When orthorhombic AuAlS2 (Pccm) is calculated with HSE06+D3(BJ) (remark: doubtful: it includes the strain energy of another functional's geometry), the energy per atom referenced to the R-3m structure is 101.2 meV per atom.